DFT results

SnBi3Se6 in No. 11; r2SCAN+rVV10; formation energy per atom -0.36 eV/atom